DFT results

## Au2CuGa intermetallic (Amm2), 197Au Mössbauer effect
r²SCAN results
Au quadrupole splitting: -0.92 mm/s
V_zz at the Au nucleus: -8.39 ×10²¹ V/m²
(V_xx − V_yy)/V_zz at the Au site: 0.42

## film of InF3(01-12) on MnF2(101)
r²SCAN+rVV10 results
interfacial dipole energy: 0.44 eV

## ZnxCu1−xWO4 (x = 0.25) (P2/c), random substitutional alloy
r²SCAN results
remark: The cell didn't keep the structure that is given, since the atoms of one kind of site moved 0.11 Å together and it was strained by 6%, so its values are those of a distorted form
total spin moment per atom: 0.00 μ_B/atom
volume in excess of the Vegard's law prediction: 0.6 %

## Zr3GeO8 (I-42m), Gd on Zr's site, site 2a at 0 0 0, in the growth that favours it most
r²SCAN with HSE06 band edges results
formation energy with the Fermi level at midgap: -0.12 eV

## Mn2Fe intermetallic (Cmcm)
r²SCAN+SOC results
MAE density: 1.06 MJ/m³
magnetic anisotropy ΔE: 0.089 meV per magnetic atom
magnetic anisotropy field H_K: 3.8 T
hardness parameter κ: 1.64
upper bound on (BH)_max: 99 kJ/m³

## K-phase NO2SiY (C2/c), O antisite on the N site, site 8f at 0.1 0.34 0.12, in the growth that favours it most
r²SCAN with HSE06 band edges results
remark: By its imaginary polar vibration the perfect crystal would distort at 0 K, and these numbers are for the undistorted form
formation energy with the Fermi level at midgap: -0.26 eV

## SrRuIrSi2 (strontium ruthenium iridium silicide) (I-4m2)
r²SCAN results
absolute value of eQV_zz/h at the ruthenium nucleus: 42.6 MHz
highest Ru NQR frequency: 12.8 MHz
V_zz at the Ir nucleus: 17.6 ×10²¹ V/m²
(V_xx − V_yy)/V_zz at the Ir site: 0.00
absolute value of eQV_zz/h at the iridium nucleus: 347 MHz
highest Ir NQR frequency: 173 MHz

## Ra2CaPuO6 (radium calcium plutonium oxide) (C2/m)
r²SCAN shifted to the HSE06 gap results
refractive index along c* at a wavelength of 589 nm: 2.03
RI at 589 nm (along b): 2.07
real part of the refractive index for E ∥ a at 589 nm: 2.07

## InGaS3 (Cmc21), Ga vacancy
r²SCAN+rVV10 with HSE06 band edges results
remark: further charges may be stable
charge-state transition level (2−/3−) referenced to the VBM: 1.88 eV
charge-state transition level (2−/3−) under the CBM: 0.89 eV

## alpha-trisilicon tetranitride (P31c), Si-site vanadium, site 6c at 0.08 0.51 0
DD-RSH-CAM results
remark: this method failed its lab check on such levels
charge-state transition level (1+/0) referenced to the VBM: 1.40 eV
charge-state transition level (1−/2−) under the CBM: 1.05 eV

## Cu2ZnO4 (I41/amd), holes
HSE06+SOC results
S (600 K, doping 1e+18 cm⁻³): 859 μV/K
S (600 K, doping 1e+19 cm⁻³): 660 μV/K
S (600 K, doping 1e+20 cm⁻³): 462 μV/K
S (600 K, doping 1e+21 cm⁻³): 262 μV/K

## Ba8Ag2Au (C2/m)
r²SCAN results
V_zz at the Ag nucleus: -3.79 ×10²¹ V/m²
(V_xx − V_yy)/V_zz at the Ag site: 0.83
V_zz at the Au nucleus: -11.7 ×10²¹ V/m²
(V_xx − V_yy)/V_zz at the Au site: 0.89
absolute value of eQV_zz/h at the gold nucleus: 155 MHz
highest Au NQR frequency: 87.4 MHz

## Mn2Pd2PtAu2 intermetallic (C2/m)
r²SCAN+SOC results
MAE density: 1.74 MJ/m³
magnetic anisotropy ΔE: 0.59 meV per magnetic atom

## Sc6AlSb2 (scandium aluminum antimonide) (P-62m)
r²SCAN results
spin stiffness D: 543 meV Å²
A_ex: 6.0 pJ/m

## YFe2Co9 intermetallic (P4/mbm)
r²SCAN+SOC results
orbital magnetic moment of yttrium with spins along c: -0.017 Bohr magnetons
orbital magnetic moment of iron with spins along c: 0.071 Bohr magnetons
orbital moment per Y atom (M ∥ a): -0.021 Bohr magnetons
orbital moment per Fe atom (M ∥ a): 0.075 Bohr magnetons

## zinc-blende GeSi, Si-site Er
HSE06 results
remark: 4f levels left out
charge-state transition level (1+/0) referenced to the VBM: 0.20 eV
charge-state transition level (1+/0) under the CBM: 0.90 eV
charge-state transition level (0/1−) referenced to the VBM: 0.41 eV
charge-state transition level (0/1−) under the CBM: 0.69 eV

## cubic indium sesquioxide, In-site Ba, site 8a at 0 0 0, in the growth that favours it most
r²SCAN with HSE06 band edges results
formation energy with the Fermi level at midgap: 3.07 eV

## Ni2IrPt (P4/mmm)
r²SCAN+SOC results
orbital moment per Ni atom (M ∥ a): 0.014 Bohr magnetons

## MoSeTe3W (P-6m2)
r²SCAN+rVV10 and r²SCAN results
effective mass of the hole polaron: 0.78 m_e

## matlockite-type neodymium oxide chloride, Nd-site Fe, in the growth that favours it most
r²SCAN with HSE06 band edges results
defect formation energy ΔH_D,q (q = +1, E_F = E_V): -1.38 eV
defect formation energy ΔH_D,q (q = 0, E_F = E_V): 0.74 eV

## V2O3(SeO4)2 (C2/c), Si on V's site
r²SCAN with HSE06 band edges results
charge-state transition level (2+/1+) referenced to the VBM: 1.80 eV
charge-state transition level (2+/1+) under the CBM: 1.94 eV

## Im-3m Fe(110) on Cmc21 Si2N2O(100)
r²SCAN+rVV10 results
remark: this method failed a lab check: work of separation
work per unit area to separate the interface into two free surfaces: 2.85 J m-2

## BaBi2O6 (Fddd), holes
HSE06+SOC results
S (300 K, doping 1e+18 cm⁻³): 611 μV/K
S (300 K, doping 1e+19 cm⁻³): 413 μV/K
S (300 K, doping 1e+20 cm⁻³): 225 μV/K
S (300 K, doping 1e+21 cm⁻³): 102 μV/K

## Al2WO6 (aluminum tungsten oxide) (P42/mnm)
r²SCAN+SOC results
S (undoped, τ ∝ 1/DOS, 900 K): -411 μV/K